Calculated properties

| Compound | Symmetry | Case | Method | Remark | Result |
|---|---|---|---|---|---|
| monoclinic Ga₂O₃ | - | Zn_Ga-Liᵢ pair, charge +1, spin 1/2, on the Ga site with 4 O at a mean 1.84 Å, about C1 symmetry | DD-PBE0 on HSE06 geometries | - | total spin population on the Ga atoms -0.02 electrons; total spin population on the Li atoms 0.00 electrons; total spin population on the O atoms 1.02 electrons; total spin population on the Zn atoms 0.00 electrons |
| AlN(0001) with 75% F coverage relative to the top-layer Al sites | - | C atom (in C2H6Ga; bonded to 3 H and Ga, and to Al of the surface) of reacted GaMe3 (split into C2H6Ga (on Al and F) and CH3 (on Al)), coverage 1.00 per nm² | PBEsol ΔSCF on r²SCAN+rVV10 geometries | its lab check passed, but had no case like this; the slab has an unscreened polarization field; the slab's own field lowers the top's lines by roughly 0.55 eV against the substrate's; other products may be lower | C 1s binding energy (referenced to the vacuum level of the adsorbate-free surface, calibrated to one measured line) 290.52 eV |
| amorphous In-Zn-O with In:Zn = 2:1 | - | O atom (bonded to 3 In and 1 Zn at 1.92 to 2.64 Å), defect-free, quenched sample 3 | r²SCAN with semicore states | such values missed their lab check; a learned potential made the glass | ¹⁷O QCC (C_Q) 2.51 MHz |
| interstitial O in amorphous In-Ga-Zn oxide (In:Ga:Zn = 2:1:2) | - | at a site where it rests at charge 0 as a peroxide ion, with O bonded to Ga at 1.93 Å, In at 2.32 Å, In at 2.50 Å, and O bonded to Ga at 1.99 Å, Zn at 2.05 Å | HISS | a learned potential made the glass; not checked against measurements, and a related check on crystals missed; a single hole may be bound too weakly; one site in one model; includes a lasting rearrangement of the glass | (0/−1) level's depth below the conduction band minimum 0.46 eV |
| saddle point for the gas-phase TiCl₄ + PH₃ → Ti(PH₂)Cl₃ + HCl protonolysis reaction | - | singlet path | ωB97X-D3(BJ) | - | forming H–Cl bond length 1.49 Å; MBO(H···Cl) for the bond being formed 0.54 |
| InGaZnO4 | P2/m | Sn on In's site next to W on In's site, with its cations ordered, on the In site with 6 O neighbours at a mean 2.19 Å and the In site with 6 O neighbours at a mean 2.19 Å, net spin 1 μB at charge +3 and 2 μB at charge +2, in a metastable form at charge +2 | DFT-HSE06 | the pair isn't bound at some charges; from an extrapolated curve; such barriers missed their lab check, and real ones can be far lower | classical electron capture barrier at charge +3 from the configuration coordinate diagram 0.04 eV; Eb (Marcus), electron capture, q = +3 0.04 eV; height of the crossing point above the initial-state minimum in the configuration coordinate diagram, hole capture at q = +2 0.53 eV; Marcus hole-capture barrier, q = +2 0.48 eV |
| amorphous oxide with a metal composition of In:Ga:Zn = 4:1:1 | - | metal with a share of the trapped electrons at interstitial H (charge -1; with two electrons trapped on metals) | DFT-r2SCAN | such values missed their lab check, which had only other elements; a learned potential made the glass; some sites may ionize in a larger cell; some sites aren't minima in HSE06; most sites include a lasting rearrangement of the glass; most sites are probably less stable than at charge +1 | mean absolute ¹¹⁵In NQCC (C_Q) for 46 sites occupied by In 260 MHz; magnitude of the ¹¹⁵In NQCC C_Q, lowest of 46 In-occupied sites 64 MHz; upper end of the range of ¹¹⁵In C_Q magnitudes at 46 indium sites 436 MHz; 1σ scatter of absolute ¹¹⁵In C_Q values over 46 sites occupied by In 77 MHz; unsigned ¹¹⁵In QCC (C_Q), avg. of the 13 sites with In–O CN of 3 304 MHz; unsigned ¹¹⁵In QCC (C_Q), avg. of the 23 sites with In–O CN of 4 249 MHz |
| Cu₃Al | Pmmn, orthorhombic | isolated 1.26 nm thick (100) slab, with the a axis shorter than b, 6 atomic layers | DFT-r2SCAN | - | geometry-optimised interlayer separation (layers 1 and 2 from the top) 2.111 Å; geometry-optimised interlayer separation (layers 2 and 3 from the top) 2.096 Å; geometry-optimised interlayer separation (layers 3 and 4 from the top) 2.098 Å |
| Br-covered Mo(211) at a coverage of 12.4 Br atoms/nm², starting from the clean surface | - | 0.97 nm² cell | rev-vdW-DF2//r²SCAN+rVV10 | a rebuilt layer, which a real surface needn't reach; r2SCAN+rVV10 missed its lab check on level shifts; r2SCAN+rVV10's magnetism here may be an artefact | φ 5.71 eV; work-function difference, modified minus unmodified surface 1.36 eV |
| amorphous oxide with a metal composition of In:Ga:Zn = 2:1:3 | - | In atom (bonded to 5 O and 1 H; to 6 O without the defect; 2.23 Å from the defect) at an O vacancy holding one H (charge +1; as H on metal; the missing O was bonded to 1 In, 1 Ga and 2 Zn; nearest metals Zn at 1.8 Å, Zn at 1.9 Å, In at 2.2 Å, Ga at 2.3 Å and Zn at 3.4 Å) | DFT-r2SCAN | not checked against measurements; a learned potential made the glass; without the cell's charged background, about 0.2 eV higher per unit of positive charge; with the core hole its sign may differ | In 1s BE shift (initial state only) vs. mean In BE of the defect-free film -0.20 eV; initial-state In 1s core-level binding energy shift relative to the same atom in the defect-free structure 0.56 eV |
| HfO₂ | Pca2₁, orthorhombic | La_Hf-Y_Hf pair, charge -1, spin 1/2, about C1 symmetry, nucleus: O with 3 Hf at 2.11 to 2.24 Å and 1 La at 2.43 Å, 4.59 Å from the atom with the most spin | PBEsol on HSE06 geometries | this charge is never the stable one; the electron may be partly the host's own | isotropic ¹⁷O hyperfine constant A_iso -2.55 MHz; anisotropic part b of the ¹⁷O hyperfine interaction (A∥ = a_iso + 2b) -4.54 MHz; CQ(¹⁷O) -1.38 MHz; local spin population from Voronoi analysis 0.028 electrons |
| a-SiC:H (42 at.% H, Si₄₀C₄₄H₆₀) | - | one CO molecule, at one cell's bottleneck, in a ring of 9 Si and 9 C atoms, centred 1.61 Å from the nearest atom of the undisturbed glass, closest contact C to H 1.85 Å, at the transition state | r²SCAN+rVV10 | the glass is a bond-switching model; for the intact gas, which may also react with the glass | harmonic wavenumber ν̃ of the highest-frequency guest mode in a rigid glass matrix 2090 1/cm; 2nd highest harmonic frequency of the guest (host atoms fixed) 320 1/cm; 3rd highest harmonic frequency of the guest (host atoms fixed) 290 1/cm; ω_harm of the guest (4th highest mode, fixed host) 200 1/cm; ω_harm of the guest (5th highest mode, fixed host) 170 1/cm |
| gas-phase dissociative ionization e⁻ + SiH3(SMe) → SiH3 + SMe⁺ (rearranged) + 2 e⁻ | - | - | CCSD(T)//ωB97X-D3(BJ) | not checked against measurements | Eth (thermochemical, 0 K) 11.43 eV |
| the reaction Ru(cyclo[CH2CHCHCHCHCH])(CO)3* → Ru(CO)3* + cyclo[CH2CHCHCHCHCH]* on Ru(10-11) | - | - | RPBE//rev-vdW-DF2 | an adsorbate's ring lies on the surface, and has nearly left its metal; the barrier may be too low, as DFT didn't follow the whole path; the barrier may be far too high, as the path may not begin at the reactant's lowest pose | reaction barrier measured from the adsorbed reactant 0.37 eV |
| α-AlF₃(011̄2) at its sixfold-coordinated site | - | reaction Al* + NMe3(g) → Al(NMe3)* at a top Al atom (originally bonded to 6 F), 1.92 nm² cell | rev-vdW-DF2//r²SCAN+rVV10 | not checked against measurements; a state may be metastable | ligand uptake energy (negative = exothermic) -1.48 eV |
| migration of silicon in the plane of the coincidence interface between Ir(111) and the Ti-terminated (111) face of TiN | - | matched at 16:13 surface cells, rotated by 13.9°, TiN strained by 0.8% and 0.8% | DFT-r2SCAN | this method missed its lab check; an idealized interface; metastable, as the host can rebuild around the defect | Si–V pair migration energy along [1̄01] (Ir sites) 1.98 eV; Si–V pair migration energy along [12̄1] (Ir sites) 1.98 eV |
| amorphous In-Ga-Zn oxide (In:Ga:Zn = 1:4:1) | - | O atom (bonded to 2 Ga and 1 Zn; 3.05 Å from the defect) at interstitial H (charge -1; as a hydroxyl; nearest metals Zn at 2.3 Å, Ga at 2.3 Å, In at 2.5 Å, Ga at 2.8 Å and Ga at 3.0 Å) | HSE06 on r²SCAN geometries | such values missed their lab check; a learned potential made the glass; metals trap two of the electrons, and in HSE06 such forms are almost never as stable as charge +1 | ¹⁷O QCC (C_Q) 4.90 MHz |
| the gas-phase protolysis Co(EtCp)2 + HI → Co(EtCp)I + EtCpH | - | EtCpH: 1-ethylcyclopentadiene | r²SCAN-D4//ωB97X-D3(BJ) | the same calculation in ωB97M-V missed its lab check on activation energies | ΔH≠ at T = 298 K, doublet spin surface, step 1 of 2, relative to separated reactants 9.8 kJ mol⁻¹ |
| insertion MoO₂Cl₂(g) + GeH₂(g) → MoO₂(GeH₂Cl)Cl(g) | - | - | ωB97X-D3(BJ) | - | R_Mo–Cl (reacting bond in reactant 1) 2.24 Å; Mayer bond index for the Mo-Cl bond that reacts in the first reactant 1.00; net charge on the Mo atom in reactant 1 by Hirshfeld partitioning 0.89 e |
| unfunctionalized TiN(100) | - | ordered monolayer of the carboxylic acid C13H23F3O2 (R-COOH → RCOO* + ½ H2, R = 12,12,12-trifluorododecyl), 3.74 molecules per nm², 1 per cell | optB88-vdW on rev-vdW-DF2 geometries | not checked against measurements | energy of reaction per attached molecule starting from the unfunctionalised substrate and the gas (negative if downhill) -3.79 eV |
| H-terminated Si(100)-(2×1) (initially one H per dimer atom) with 0.8 H atoms per nm² replaced by Br | - | recoil ejection of SiBr from the surface, kick along the outward normal to the group SiBr as a whole, which has 3 Si-Si bonds to the surface and whose Si lies 2.08 Å below the highest atom, 1.18 nm² cell at 0 K, one trajectory after a recoil of 19.06 eV, the departing fragment being the kicked atoms with any ligands that hung on them, less any that have broken away | r²SCAN molecular dynamics | - | μ of the departing fragment within its integration spheres at 9.02 fs 0.00 μ_B; μ of the departing fragment within its integration spheres at 18.4 fs 0.00 μ_B; μ of the departing fragment within its integration spheres at 28.01 fs 0.00 μ_B; μ of the departing fragment within its integration spheres at 37.96 fs 0.36 μ_B; μ of the departing fragment within its integration spheres at 50 fs 0.00 μ_B; μ of the departing fragment within its integration spheres at 60.77 fs 0.00 μ_B |
| GaSb | - | Si_Sb-V_Sb pair, charge 0, C1 symmetry, local vibrational mode: the 3rd highest of 3 | PBEsol at r²SCAN's lattice | - | harmonic wavenumber for a supercell of 64 lattice sites with single-k-point sampling 307 1/cm |
| GaN | - | Li_Ga-Fᵢ pair, charge -2, spin 1/2, about Cs symmetry, nucleus: Ga with 4 N at 1.95 to 1.97 Å, 2.66 Å from the atom with the most spin | PBEsol on HSE06 geometries | the isotropic part lacks core polarization | Fermi contact term for ⁶⁹Ga -17.6 MHz; ⁶⁹Ga anisotropic hyperfine parameter b (A∥ = a + 2b) 1.08 MHz |
| GaAlAs2 (P-4m2) with C on 1.56% of the As sites (3.4×10²⁰ cm⁻³) | - | ordered alloy, periodic array of neutral dopants, at the undoped r2SCAN lattice | DFT-r2SCAN | not checked against measurements | direction-averaged linear strain of the lattice at zero stress -0.315 %; relative c-axis expansion expected on cell optimization -0.298 %; linear strain transverse to c on releasing the cell constraint -0.323 %; ratio of linear lattice strain to dopant concentration, ε/N -9.20 Å^3; calculated Eg(strained) − Eg(unstrained) for the dopant-induced lattice strain alone 0.030 eV |
| amorphous fluorinated silicon oxide (SiOF) with 7 at.% fluorine (simulation cell Si₃₆F₈O₆₈) | - | reaction Si-O + H2S → Si-SH + H-O of one molecule with one Si-O bond, mean over 3 typical bonds | PBE0-D3(BJ) on r²SCAN+rVV10 geometries | barely checked against measurements; the glass is a bond-switching model; probably about 0.2 eV too low, to judge by coupled cluster on molecules; at some sites the attacked bond doesn't fully break | energy of the activated complex relative to the free gas and the bare glass 2.11 eV; activation barrier ΔE‡ referenced to the molecule's most stable precursor state at the bond 2.29 eV |
| complex of one nitrogen vacancy and 2 fluorine atoms near the interface of Al₂O₃ on GaN(0001) | - | 0.9 Å into the GaN from interface 2, the N face, (000-1), of GaN against Al2O3 | DFT-r2SCAN | one site in one model; includes a wider rearrangement of the stack; its depth differs with its charge; not checked against measurements | passivation reaction energy relative to F₂ molecules, with the Fermi level at GaN midgap (negative if exothermic) -7.71 eV; passivation reaction energy (negative if exothermic) from 2 HF, releasing H2 (Fermi level at mid-gap of GaN) -2.08 eV |
| cubic diamond (C) | - | B_C-Be_C pair, charge 0, spin 1/2, about Cs symmetry, nucleus: C with 3 C at 1.49 to 1.54 Å and 1 Be at 1.60 Å, 2.76 Å from the atom with the most spin, mean of 2 alike | r²SCAN on HSE06 geometries | probably depends on the cell's size; in a test radical the isotropic part was over 25% off the all-electron value | A_iso(¹³C) 8.91 MHz; dipolar ¹³C hyperfine coupling constant T (A∥ = a_iso + 2T) 6.63 MHz |
| product complex of the gas-phase reaction MoO2(acac)2 + SiH(NH2)3 → MoH(O)2(acac) + Si(NH2)3(OC(CH3)(CHC(O)(CH3))) | - | singlet; second reactant: a molecular model of a hydride on nitride; surface modeled: silicon nitride; acac: acetylacetonate | ωB97X-D3(BJ) | - | molar entropy at 298 K and 1 bar referenced to the isolated reactants -207.9 J/(mol K); length of the additional Mo-N bond between the two reactants 2.41 Å; Mayer bond order of the additional Mo–N bond between the two reactants 0.37; net Hirshfeld charge on the first reactant moiety 0.01 e |
| amorphous In-Zn-O with In:Zn = 1:3 | - | Zn atom (bonded to 4 O; 3.96 Å from the defect) at an O vacancy (charge +2; the missing O was bonded to 2 In and 1 Zn; nearest metals In at 2.4 Å, In at 2.4 Å, Zn at 2.7 Å, Zn at 3.0 Å and Zn at 3.4 Å) | DFT-r2SCAN | such values missed their lab check; a learned potential made the glass | electric quadrupole interaction constant C_Q(⁶⁷Zn) -21.2 MHz; ηQ 0.49 |
| zinc-blende GaP | F-43m | Re on Ga's site, with the pure elements as reservoirs | rev-vdW-DF2 with HSE06 band edges | not checked against measurements | defect formation energy at mid-gap 2.41 eV; q minimizing the formation energy E_f(q) at EF = Eg/2 above the VBM 0.00 e |
| Ir(111) (clean surface) | - | surface Ir atom (bonded to 9 Ir, and to Ge of the adsorbate; level with the adsorbate-free surface's top heavy atom) beside intact adsorbed GeCl4, coverage 0.98 per nm² | RPBE ΔSCF on r²SCAN+rVV10 geometries | its lab check passed, but had no case like this; partly dissociated, with a bond stretched by over 18%; at best metastable, as a reacted form is lower | binding energy of the Ir 4f7/2 photoemission line (zero at the Fermi level, calibrated using one measured line) 60.52 eV; XPS chemical shift of Ir 4f7/2 from the substrate component -0.28 eV |
| strontium- and tin-codoped wurtzite GaN, with 4.17% and 4.17% of cation sites occupied, respectively | - | stress-free, one quasi-random Ga44Sr2Sn2N48 cell, uniform polarization reversal through the layered hexagonal structure | r²SCAN+rVV10 | not checked against measurements | switching barrier Eb 455.5 meV per formula unit; ΔE(reversed − initial), same dopant site occupancy 3.8 meV per formula unit; ½ΔP on switching, c-axis component 129.8 μC/cm² |